| compound | system | theory | remark | result |
|---|---|---|---|---|
| polar orthorhombic (Pca21) ZrO2 with 12.5% Ge on the cation sites, the dopants clustered on neighbouring sites | uniform switching with interconversion of polar and spacer layers, Zr28Ge4O64 supercell, no external stress | r2SCAN+rVV10 | not checked against measurements | activation barrier for ferroelectric switching 14.1 meV per formula unit; total energy change on polarization reversal with the dopant configuration frozen 3.7 meV per formula unit; P_s = ΔP/2 along the c axis 35.5 μC/cm² |
| Al-substituted polar orthorhombic HfO2 with Al on 6.25% of cation sites and 1.56% of the O sites vacant to compensate it | (111) film, in-plane biaxial strain 0%, a single quasi-random Hf30Al2O63 configuration, best (lowest) unconstrained path found for reversing P in 32 f.u. | PBEsol | not checked against measurements | activation barrier for ferroelectric switching 40.6 meV per formula unit |
| wz-Al0.67Sc0.33N with a cation-site La concentration of 16.7% | (0001) film, in-plane biaxial strain 0%, a single quasi-random Al24Sc16La8N48 configuration, best (lowest) unconstrained path found for reversing P in 48 f.u. | HSE06 on r2SCAN+rVV10 geometries | not checked against measurements | activation barrier for ferroelectric switching 31.3 meV per formula unit |
| polar orthorhombic (Pca21) ZrO2 with Ge on 6.25% of the cation sites | (001) film at -2% biaxial strain, one quasi-random Zr30Ge2O64 cell, uniform polarization reversal with the polar and spacer layers swapping roles | r2SCAN+rVV10 | not checked against measurements | activation barrier for ferroelectric switching 21.5 meV per formula unit; total energy change on polarization reversal with the dopant configuration frozen 0.0 meV per formula unit; P_s = ΔP/2 along the c axis 51.0 μC/cm² |
| wz-AlN with a cation-site Cr concentration of 33.3% | zero stress, one Al32Cr16N48 SQS supercell, best unconstrained minimum-energy path found for switching 48 f.u. | r2SCAN | not checked against measurements; a structure has almost no gap, so the k-mesh may be too coarse; the saddle is unconfirmed; an electronic state is unsure | activation barrier for ferroelectric switching 80.1 meV per formula unit |
| La-substituted polar orthorhombic Hf0.5Zr0.5O2 with La on 6.25% of cation sites and 1.56% of the O sites vacant to compensate it | (001) film, in-plane biaxial strain +1%, a single quasi-random Hf15Zr15La2O63 configuration, best (lowest) unconstrained path found for reversing P in 32 f.u. | r2SCAN | not checked against measurements | activation barrier for ferroelectric switching 17.0 meV per formula unit |
| Mg-substituted polar orthorhombic HfO2 with Mg on 3.12% of cation sites and 1.56% of the O sites vacant to compensate it | (001)-oriented film at +1% epitaxial strain, biaxial, one Hf31MgO63 special quasirandom structure, uniform switching through the Pbcm phase, oxygen ions passing through the cation planes | PBEsol | not checked against measurements | activation barrier for ferroelectric switching 163.7 meV per formula unit; total energy change on polarization reversal with the dopant configuration frozen 0.0 meV per formula unit; P_s = ΔP/2 along the c axis 67.4 μC/cm² |
| polar o-ZrO2 co-doped with cation-site La (12.5%) and anion-site F (6.25%) | zero stress, one Zr28La4O60F4 SQS supercell, best unconstrained minimum-energy path found for switching 32 f.u. | HSE06 on r2SCAN+rVV10 geometries | not checked against measurements | activation barrier for ferroelectric switching 37.4 meV per formula unit |